DFT results

We ran r2SCAN+SOC on UAg2Ge2 [I4/mmm] and found that its magnetic moment is 0.56 μB/atom.
We ran HSE06 on As3 Fe5 Sb1 [Imm2, No. 44] ([001], [100] shear strain component = +6.75%) and found that its magnetic moment is 1.39 μB/atom.